Calculated properties

According to DFT-PBEsol, monoclinic Sn₃Ge₃SeS₂Te₃ (Cm) has a cell volume per atom of 25.5 Å³/atom. According to PBE+D3(BJ), a cristobalite-type GeO₂(001) slab (P4₁2₁2) (7.2 Å slab) has an ionisation energy of 7.87 eV. According to DFT (LDA), a rhombohedral ordered AlAs₀.₅Sb₀.₅(112̄0) slab (R3m) (8.4 Å slab) has an ionisation energy of 5.12 eV. According to revTPSS, the point defect V_Ag⁰ in cubic AgY (Pm3̄m) (simulation box of 32 atoms) has an electronic density of states near the Fermi level (within about 0.4 eV) of 0.901 states/eV per atom.